Simulation summary

r2SCAN, of the electrons alone, at long wavelengths run on Ni3K2Te4 [Fmmm] finished: birefringence = 0.348, refractive index = 3.157
HSE06, of the electrons alone, at long wavelengths run on orthorhombic Y2TiO5 [Pnma] finished: birefringence = 0.025, refractive index = 1.957
r2SCAN, of the electrons alone, at long wavelengths run on SrLiP [P6_3/mmc] finished: birefringence = 0.240, refractive index = 2.641
r2SCAN, of the electrons alone run on PbNi(CN)4 [P2/c] finished: birefringence = 0.295, refractive index = 1.890
r2SCAN, of the electrons alone, at long wavelengths run on Ba2ReO5CN [P4mm] finished: birefringence = 0.072, refractive index = 1.867
r2SCAN, of the electrons alone, at long wavelengths run on YLiF4 [I4_1/a] finished: birefringence = 0.030, refractive index = 1.501 [measured: refractive index = 1.448 (at 1053 nm)]
r2SCAN, of the electrons alone, at long wavelengths run on Bi2SeS2 [R-3m] finished: birefringence = 0.943, refractive index = 3.599
r2SCAN, of the electrons alone run on InBr [Cmcm] finished: birefringence = 0.365, refractive index = 2.730
r2SCAN, of the electrons alone, at long wavelengths run on AcOI [P4/nmm] finished: birefringence = 0.080, refractive index = 2.079
r2SCAN, of the electrons alone, at long wavelengths run on KF [Pm-3m] finished: birefringence = 0.000, refractive index = 1.459 [measured: KF (cubic, Fm-3m): refractive index = 1.352]
r2SCAN, of the electrons alone, at long wavelengths run on AcCuSnSe3 [Cmcm] finished: birefringence = 0.259, refractive index = 3.206
r2SCAN, of the electrons alone, at long wavelengths run on BaBr2Cl4 [I422] finished: birefringence = 0.660
r2SCAN, of the electrons alone, at long wavelengths run on Cs3AsO4 [Pnma] finished: birefringence = 0.003, refractive index = 1.678
HSE06, of the electrons alone, at long wavelengths run on NbTiLuO6 [Cm] finished: birefringence = 0.157, refractive index = 2.060
r2SCAN, of the electrons alone, at long wavelengths run on ordered PtSe0.5S1.5 [R-3m] finished: birefringence = 1.189, refractive index = 3.476
r2SCAN, of the electrons alone, at long wavelengths run on ordered Mg0.5Cd0.5SiAs2 [I-4] finished: birefringence = 0.008, refractive index = 3.146
r2SCAN, of the electrons alone, at long wavelengths run on SnTl2As2Se6 [P-3] finished: birefringence = 0.452, refractive index = 3.173
r2SCAN, of the electrons alone, at long wavelengths run on NaCaF3 [R3c] finished: birefringence = 0.004, refractive index = 1.398
r2SCAN, of the electrons alone, at long wavelengths run on HfLuRbO4 [P2/m] finished: birefringence = 0.278, refractive index = 1.774
r2SCAN, of the electrons alone, at long wavelengths run on TaCu2NaSe4 [P-42m] finished: birefringence = 0.494, refractive index = 2.231
r2SCAN, of the electrons alone, at long wavelengths run on La2SnS4 [I-42d] finished: birefringence = 0.072, refractive index = 3.026
r2SCAN, of the electrons alone, at long wavelengths run on PdNa2Cl4 [P4/mmm] finished: birefringence = 0.181, refractive index = 1.736
r2SCAN, of the electrons alone, at long wavelengths run on BiTeBr [Pnma] finished: birefringence = 0.772, refractive index = 3.291
r2SCAN, of the electrons alone, at long wavelengths run on Bi4O7 [Pnma] finished: birefringence = 0.213, refractive index = 2.588
r2SCAN, of the electrons alone, at long wavelengths run on LiBePdBr5 [Cm] finished: birefringence = 0.443, refractive index = 2.031
r2SCAN, of the electrons alone, at long wavelengths run on Bi2ZnO3Cl2 [Pnma] finished: birefringence = 0.035, refractive index = 2.057
r2SCAN, of the electrons alone run on HgSb2S4 [C2/m] finished: birefringence = 0.535, refractive index = 3.036
r2SCAN, of the electrons alone run on SrTl2I4 [I4/mmm] finished: birefringence = 0.065, refractive index = 2.208
r2SCAN, of the electrons alone run on PbSb2Te4 [R-3m] finished: birefringence = 0.945, refractive index = 5.620
r2SCAN, of the electrons alone, at long wavelengths run on Cd2SrAs2 [P-3m1] finished: birefringence = 0.224, refractive index = 3.350
r2SCAN, of the electrons alone, at long wavelengths run on AuRbSe [Cmcm] finished: birefringence = 0.503, refractive index = 2.141
r2SCAN, of the electrons alone run on Ti2CO2 MXene finished: birefringence = 1.977, refractive index = 3.621